Simulation summary

formula  space group  functional  remark  mixing enthalpy with respect to R3m YSc2AlN4 and R3m YIn2AlN4 [meV/atom]
YScInAlN4  #6  r2SCAN  doubtful: it includes the strain energy of another functional's geometry  20.73